Computed values

ReNb₄N₂ in I4/mmm
functional: DFT (r2SCAN)
mass density: 10.39 g/cc
cohesive energy: 6.94 eV atom⁻¹
DOS(E_F): 0.50 per eV per atom

BeRuYB in Pna2₁, (210) facet
functional: DFT (r2SCAN)
remark: may be polar
E_surf: 2.2 J/m^2

Cu₂Ca₃O₅ in Immm
functional: r2SCAN+U
calculated direct band gap: 1.84 eV

MgCoC₂O₆ in R-3
functional: r2SCAN+U
remark: the magnetic order is undecided
net spin moment: 0.3 μ_B/atom

HgScHo in Pnma
functional: DFT (r2SCAN)
mass density: 9.25 g/cc
ΔE vs. competing phases: -1 meV/atom
DOS(E_F): 0.29 per eV per atom

In₄Sb₃P in Pmm2
functional: r2SCAN+rVV10, with independent particles
extinction coefficient k of the film at 193 nm: 2.17
real part of the film's complex refractive index at 193 nm: 0.87

Sr2NiZn2As3 in P63/mmc
functional: Meep, on r2SCAN
wire-grid polarizer extinction ratio at 365 nm: 25.9 dB
WGP transmittance at 365 nm: 67 %

Pd₂NbZr₃N in Fd-3m
functional: DFT (PBEsol)
net spin moment: 0.0 μ_B/atom

chalcopyrite beryllium silicon nitride in I-42d, temperature: 300
functional: Boltzmann equation in r2SCAN
average lattice thermal conductivity at room temperature from the Boltzmann transport equation with r2SCAN: 179.03 W m-1 K-1
lowest directional κ_L at room temperature (r2SCAN): 166 W m-1 K-1
ratio of κ_L in the most conductive direction to that in the least conductive at room temperature (Boltzmann transport, r²SCAN): 1.23
average phonon broadening relative to mode frequency at room temperature from the BTE with the r2SCAN functional: 0.15 %
Wigner coherence term as a fraction of the total lattice thermal conductivity at room temperature (r2SCAN, Boltzmann transport): 0.35 %

Ti₂MgBi₂PbO₉ in P1
functional: hybrid DFT (HSE06)
calculated E_gap: 3.5 eV

Cd₃Ti₇C₄ in R-3m
functional: DFT (r2SCAN)
remark: the magnetic order is undecided
maximum on-site magnetic moment: 1.24 Bohr magnetons
magnetic polarization J: 0.00 T
absolute value of the spin polarization at E_F: 0.00 %
energy of the lowest non-ferromagnetic order relative to the ferromagnetic state: -1 meV per magnetic atom

NdBN₂ in P2₁, (100) facet
functional: r2SCAN+rVV10
remark: 4f levels left out
ionization potential: 5.3 eV